First-principles data

* cyclo[C(CCH)CCHCHCHCH] adsorbed on Mo(110) precovered with 10.7 O per nm², 1.12 nm² cell: rev-vdW-DF2 (remark: the layer rearranges into a higher form than its reference, and a lower one may exist; the layer has a lower arrangement that the search missed) shortest bond from adsorbate C to surface Mo 2.12 Å, longest C-C bond length within the adsorbate 1.47 Å